Simulation summary

Formula & Space group & Case & Theory & Result & experiment \\
\hline
Sc3CdO & Pm-3m & - & r²SCAN & E$_{f}$ -1.5 eV per atom & - \\
LaCoSi$_{3}$(100) surface & I4mm & spin-unpolarized & r²SCAN & WF 3.9 eV & - \\
Ba2SmSbO6 & Fm-3m & - & the free ion's multiplets & μ$_{eff}$ (free f ion, 300 K) 1.6 μ_B & - \\
Ba(N$_{3}$)$_{2}$ & P2$_{1}$/m & interstitial H atom (H$_{i}$) & r2SCAN, against HSE06's band edges & defect donor level below the conduction band edge 2.94 eV; acceptor ionization energy ΔE$_{A}$ from the valence band edge 4.28 eV; depth ΔE of the deepest defect level from the closer of E$_{c}$ and E$_{v}$ 2.15 eV & - \\
Zr$_{2}$ON$_{2}$ & Ibca & Sc incorporated on the Zr sublattice (ScZr) & the study of a defect (r2SCAN, against HSE06's band edges) & defect formation enthalpy at mid-gap E$_{F}$ under the growth conditions most favourable to the defect 1.12 eV & - \\
BeO & Pbam & - & r2SCAN+rVV10 & density ρ 3.00 g/cm^3; cohesive energy (E$_{coh}$) 6.37 eV per atom & BeO (P63mc): density 3000 kg/m³, or 3 g/cm³ (300 K), cohesive energy 6.07 eV per atom (atomization enthalpy at 298 K, from measured heats, thermochemical cycle) \\
YPt(221) surface & Pm$\bar{3}$m & - & r2SCAN+rVV10 & WF 3.1 eV & - \\
HoThAl$_{4}$ & I$\bar{4}$m2 & - & r²SCAN & mean atomic volume 23 A^3/atom & - \\
CaRh2Si2 & I4/mmm & (105) surface & r²SCAN & surface energy 1.5 J m-2 & - \\
zincblende GeSi(110) surface & F$\bar{4}$3m & - & r2SCAN+rVV10 & WF 5.1 eV & - \\
MgIBr & P$\bar{3}$m1 & - & DD-RSH-CAM with spin-orbit coupling & offset of the lowest direct gap above the band gap calculated with DD-RSH-CAM 0.00 eV & - \\
Pd$_{3}$ThTe$_{4}$(310) surface & Pm$\bar{3}$n & - & r2SCAN+rVV10 & surface energy 0.6 J m-2 & - \\